Computed values

compound	symmetry	system	functional	remark	result
monoclinic PdGa$_{3}$Sn	P2$_{1}$/m	(0 1 0) slab, 7.8 Å film	r2SCAN meta-GGA	-	DOS near E$_{F}$ (about ±0.2 eV) 0.262 states/eV per atom
orthorhombic MnFe$_{3}$Co	Imm2	(1 0 0) slab, 4.8 Å film	HISS	doubtful: the cells may differ in a second way, such as a distortion that only some of them made, so their differences needn't come from the stated change	DOS near E$_{F}$ (about ±0.2 eV) 0.181 states/eV per atom; degree of spin polarisation around E$_{F}$ 57.78 %; largest single-site spin moment (m$_{max}$) 4.192 μ_B
Ru4Ni3	C2/m	(001) surface, 22.8 Å film	r2SCAN meta-GGA	-	DOS near E$_{F}$ (about ±0.2 eV) 1.091 states/eV per atom
LaAuInGa$_{2}$	-	slab model of the (100) surface, about 9 Å thick ({100} on the underlying tetragonal axes), with Tl for the outermost Ga	GGA-PBEsol	-	DOS near E$_{F}$ (about ±0.2 eV) 0.710 states/eV per atom